Simulation summary

WC gives TaNbCuAl$_{3}$ (space group R3m) (+2% uniaxial strain along [1-100], other dimensions held) a calculated band gap of 0.00 eV.
DFT-LDA predicts that rocksalt GaN (space group Fm$\bar{3}$m) has a bulk modulus B of 250 GPa. In experiments on GaN (Fm-3m), the bulk modulus is 208 GPa (rock salt, high-pressure phase, bulk sample, high-pressure X-ray diffraction).
rSCAN predicts that ZnAlGaSe3Te (space group P1) (remark: doubtful: it includes the strain energy of another functional's geometry) has a ZnAl$_{2}$Se$_{3}$Te–ZnGa$_{2}$Se$_{3}$Te mixing energy (P1 endmembers as reference) of 0.997 meV atom⁻¹.
vdW-DF-cx predicts that Pd$_{5}$Pt$_{3}$Si$_{4}$ (space group I$\bar{4}$2m) has a near-Fermi-level density of states (DOS, window half-width ≈ 0.4 eV) of 0.374 states/eV per atom.